DFT results

r²SCAN shifted to the HSE06 gap predicts that monoclinic SrAg₂F₆ (space group P2₁/m, no. 11) has a refractive index at 35° from [001] at a wavelength of 589 nm of 1.62, a n (E ∥ b, λ = 589 nm) of 1.93 and a 589 nm refractive index along an indicatrix axis inclined at 43° to a of 2.12.